Computed values

[DFT (r2SCAN)] MoSn15Ge16Si31As(100) surface (No. 1): surface energy γ = 1.09 J/m2